At the HSE06 level, RbIBrCl [Pnma] shows a computed VBM–CBM gap of 3.18 eV. At the PBEsol, Reuss's bound at 300 K level, Tb4Sb3 [I-43d] shows a bulk modulus in the Reuss approximation at 300 K calculated with the PBEsol functional of 70.1 GPa. At the r2SCAN level, CsB2C4 [Amm2] shows a magnetic moment of 0.00 μB/atom. According to rev-vdW-DF2, BiThTe [P4/nmm] has a formation energy per atom of -0.93 eV atom⁻¹.